DFT results

Calculations on Ag7P (Fm-3m) with MS2 (remark: doubtful: it includes the strain energy of another functional's geometry) yield an E_f of 0.14 eV/atom.
Calculations on rhombohedral Cd1 Hg4 Se1 Te4 (R3m, #160) (under +3.6% shear between [112̄0] and [0001]) with GAM yield a lowest q = 0 optical phonon frequency ν_opt (minus sign if imaginary) of 14.93 cm^-1.
Calculations on orthorhombic Nb1 Ru2 Ta2 W1 (Cmmm, #65) (ε_[001] = +3%, uniaxial) with PBEsol yield an average DOS within approximately ±0.2 eV of the Fermi level of 0.657 states/eV per atom, a strain energy of 9.591 meV atom⁻¹ and a uniaxial stress (tension positive) of 6.703 GPa.
Calculations on orthorhombic Ba1 Cu2 O3 (Cmmm, #65) with MACE-MPA-0 (machine-learned potential) (remark: without LO-TO splitting) yield a top zone-centre optical mode of 541 cm^-1.
With LDA, we obtain for SrCaNBr (P2/m) a bulk modulus K of 61 GPa.
With r2SCAN, we obtain for cubic Cu1 Ti1 V2 (F4̄3m, #216) a bulk resistivity at room temperature of 37.2 μΩ-cm.
Calculations on orthorhombic ordered Ba₀.₅Ca₀.₅ (Pmmn, #59) with HSE12s yield an average DOS within approximately ±0.2 eV of the Fermi level of 1.012 states/eV per atom and a mean Fermi velocity ⟨vF⟩ of 2.445 10⁵ m/s.
With PBEsol, we obtain for TiGeO4 (I-4m2) (remark: without LO-TO splitting) a top zone-centre optical mode of 743 cm^-1.
With PBEsol, we obtain for orthorhombic Ru1 Si2 Zr2 (Immm, #71) (ε_[001] = -0.5%, uniaxial) (remark: without LO-TO splitting) a top zone-centre optical mode of 444 cm^-1.
Calculations on beta-aluminum titanate (+2% axial strain along [001] at fixed cross-section) with HISS yield a calculated electronic band gap of 5.57 eV.
Calculations on Sn2Ge3Si3 (Cmm2) with r2SCAN (remark: without LO-TO splitting) yield a top zone-centre optical mode of 430 cm^-1.
With rigid-ion Morse (force field), we obtain for orthorhombic O3 Sr1 Zn2 (Immm, #71) (under biaxial strain of -1.5% in the (001) plane) an average volume per atom of 11.9 Å³ per atom.
Calculations on orthorhombic Ag1 Na2 Rb1 S2 (Pnnm, #58) with PBEsol yield an average volume per atom of 27.4 Å³ per atom.
Calculations on trigonal Hf1 N3 Nb1 Zr1 (P3m1, #156) (under biaxial strain of -2.25% in the (0001) plane) with HSE06 yield an average volume per atom of 11.0 Å³ per atom.
With PBEsol, we obtain for monoclinic Ca4 F4 S1 Te1 (C2/m, #12) an elastic-constant Debye temperature TD of 349.6 K.
Calculations on rhombohedral In1 O3 V1 (R3̄, #148) with PBEsol (remark: doubtful: differences from other cells or methods may come from unequal k-meshes, smearings or other settings; without LO-TO splitting) yield a top zone-centre optical mode of 535 cm^-1.
With r2SCAN, we obtain for rhombohedral Ba1 Cl6 Ni1 (R3̄m, #166) a calculated electronic band gap of 0.24 eV.
With HISS, we obtain for trigonal Cu3 Te2 (P3̄m1, #164) a calculated electronic band gap of 0.00 eV.
With HSE06, we obtain for tetragonal Al4 Li3 Si1 Sr2 (P4̄m2, #115) an average DOS within approximately ±0.2 eV of the Fermi level of 0.337 states/eV per atom.
Calculations on Pb6CdSe7 (I4/mmm) with PBEsol yield an elastic-constant Debye temperature TD of 202.3 K.
Calculations on rhombohedral Al3 As1 Ga1 Sb3 (R3m, #160) (+3% axial strain along [11̄00] at fixed cross-section) with PBEsol yield a strain energy of 7.632 meV atom⁻¹ and a uniaxial stress (tension positive) of 2.893 GPa.
Calculations on AgCoPd2As2 (P-4m2) with HISS yield a calculated electronic band gap of 0.00 eV.
Calculations on monoclinic Pd1 S3 Si1 (C2/m, #12) (ε_[010] = -0.75%, uniaxial) with r2SCAN+rVV10 yield an average volume per atom of 20.7 Å³ per atom.
Calculations on ScZrRhCu (F-43m) (at 12 GPa) with LDA yield an average volume per atom of 15.2 Å³ per atom.